{"compound": "Zr3PbBa4O12", "space_group": "No. 229", "method": "DFT (r2SCAN)", "per-atom electron population of the occupied Ba(5p) states": 5.9, "centre of gravity of the occupied Ba 5p states with respect to the top of the valence band [eV]": -10.64, "per-atom electron population of the occupied Pb(6s) states": 0.8, "centre of gravity of the occupied Pb 6s states with respect to the top of the valence band [eV]": -6.97, "per-atom electron population of the occupied Pb(6p) states": 0.9, "centre of gravity of the occupied Pb 6p states with respect to the top of the valence band [eV]": -3.52}
{"compound": "La4AgTe2Se", "space_group": "P2/m", "method": "r²SCAN+rVV10", "G-modulus [GPa]": 24.7, "Young's modulus [GPa]": 65.1, "lateral contraction ratio ν": 0.32, "crystallographic density Dx [g/cm^3]": 6.54, "bulk modulus (K) [GPa]": 59.7, "universal anisotropic index": 2.4}